Simulation summary

GaAu6Ge [No. 2]; r2SCAN; average interband contribution to Im(ε) in the 800–2500 nm range: 44
ThInCsCl6 [No. 163]; r2SCAN+rVV10; formation energy from the elements: -2.1 eV atom⁻¹